First-principles data

HSE06 predicts that RbTaF6 (space group Fm-3m) (+1% uniaxial strain parallel to [001]) has a calculated bandgap energy of 8.80 eV.
r²SCAN+SOC gives IrAl2 (space group Immm) a volume of 14.0 Å³ per atom.